Calculated properties

Mo2S3Se (space group R3m), Ga substituting for Mo (next to 6 S), 1 in 8
functional: PBE+D3(BJ)
ΔE$_{sub}$: 4.51 eV

BaSr$_2$Sn$_3$O$_9$ (space group #164)
functional: DFT-LDA
electron band mass: 0.21 mₑ

MoReS$_2$Te$_2$ (space group #44), neutral S$_\text{Mo}$, 24-atom cell, from the pure elements
functional: DFT (PBE)
remark: doubtful: it includes the strain energy of another functional's geometry
energy of formation: 3.28 eV

MnBiSbTe4 (space group R3m), sheet, 2 layers
functional: DFT (r2SCAN)
highest spin moment of any atom: 4.320 μ_B

WMoS$_4$, neutral S$_\text{Mo}$ in a sheet, 36-atom cell
functional: DFT (PBE)
ionization potential: 5.40 eV

beta-Si3N4 (space group P63/m), (0001) surface, 5.9 Å film
functional: WC
remark: doubtful: it includes the strain energy of another functional's geometry
surface energy: 2.75 J m⁻²
observed: Si3N4 (phase not stated): mean surface energy 1.8 J/m² (clean powder)

Ge$_2$SSe, neutral Se$_\text{Ge}$ (next to 2 S and 1 Se) in a sheet, 32-atom cell
functional: DFT (PBE)
remark: doubtful
ionization potential: 4.25 eV

ZrTi$_3$Nb$_2$N$_6$ (space group #123)
functional: DFT (r2SCAN)
lattice parameter a: 3.096 Å
lattice parameter c: 13.05 Å

α-cristobalite SiO$_2$, (001) face, 5.2 Å film
functional: PBE+D3
electron affinity χ: 4.16 eV
observed: SiO2 (amorphous): electron affinity 0.9 eV (300 K, approximate)

hexagonal-diamond Ge, (0001) face, 13.4 Å film, hydrogen-capped
functional: hybrid DFT (HSE06)
electron affinity χ: 4.03 eV

NbPS (space group #71), neutral V$_\text{P}$, 30-atom cell
functional: DFT (r2SCAN)
average nearest-neighbor outward relaxation at the defect site: -0.012 Å
displacement d$_{max}$ of the most displaced host atom: 0.300 Å

Heusler FeCo$_2$Ge (space group #225), (110) face, 6.0 Å film
functional: DFT (PBEsol)
workfunction: 4.83 eV

TaMo (space group Cmmm), (100) surface, 9.6 Å film
functional: DFT (r2SCAN)
density of states N(E) averaged over approximately E$_F$ ± 0.2 eV: 1.129 states/eV per atom

Ta2W2CN3 (space group P3m1)
functional: DFT (PBEsol)
C$_{33}$: 813.8 GPa
C$_{44}$: 204.0 GPa

CdHgSSe (space group #160), (11$\bar{2}$0) face, 6.4 Å film
functional: revPBE+D3(BJ)
ionization potential: 5.48 eV

C, N substituting for C in a sheet, 1 in 32
functional: PBE+D3(BJ)
remark: doubtful: it includes the strain energy of another functional's geometry
ΔE$_{sub}$: 0.62 eV